Computed values

When tetragonal Rb2GeClBr5 (space group I4mm) is calculated with hybrid DFT (HSE06), the ρ is 3.763 g cm⁻³, the mean NN distance is 2.724 Å, the lattice constant a is 7.526 Å, the lattice parameter c is 10.57 Å and the average Rb-site bond length (12 nearest neighbors) is 3.761 Å.
We ran DFT (r2SCAN) on hexagonal RbIrS2 (space group P6_3/mmc) and found that its ρ is 6.738 g cm⁻³, its mean NN distance is 2.619 Å, its lattice constant a is 3.726 Å, its lattice parameter c is 14.01 Å and its average Rb-site bond length (6 nearest neighbors) is 3.220 Å.
We ran DFT (r2SCAN) on monoclinic Pb2UP2O10 (space group C2/m) and found that its ρ is 6.019 g cm⁻³, its mean NN distance is 1.703 Å, its lattice constant a is 11.84 Å, its b-axis length is 5.387 Å, its lattice parameter c is 7.827 Å and its angle β between the conventional lattice vectors a and c is 104.9 degrees. As measured, Pb2UP2O10 (parsonsite, P-1) has a density of 6.23 g/cm³.
We ran DFT (PBEsol) on trigonal NbTaSi3C5 (space group P3m1) and found that its ρ is 5.907 g cm⁻³, its mean NN distance is 1.947 Å, its lattice constant a is 3.168 Å, its lattice parameter c is 13.53 Å and its average Ta-site bond length (4 nearest neighbors) is 2.057 Å.
We ran DFT (PBEsol) on tetragonal Pb2MnMoO6 (space group I4/m) and found that its ρ is 8.912 g cm⁻³, its mean NN distance is 2.077 Å, its lattice constant a is 5.382 Å, its lattice parameter c is 8.508 Å and its average Pb-site bond length (12 nearest neighbors) is 2.808 Å.
When MnZn12 (space group Im-3) is calculated with DFT (r2SCAN), the ρ is 7.218 g cm⁻³, the mean NN distance is 2.639 Å, the lattice constant a is 7.283 Å and the average Mn-site bond length (12 nearest neighbors) is 2.639 Å.
We ran hybrid DFT (HSE06) on monoclinic Na2GaI3 (space group C2/m) (C2/m order) and found that its ρ is 3.901 g cm⁻³, its mean NN distance is 3.253 Å, its lattice constant a is 8.026 Å, its b-axis length is 13.90 Å, its lattice parameter c is 8.037 Å and its angle β between the conventional lattice vectors a and c is 109.5 degrees.
We ran DFT (r2SCAN) on trigonal Mg2Sn4CN (space group P-3m1) and found that its ρ is 5.980 g cm⁻³, its mean NN distance is 2.589 Å, its lattice constant a is 3.377 Å, its lattice parameter c is 15.45 Å and its average Sn-site bond length (3 nearest neighbors) is 2.411 Å.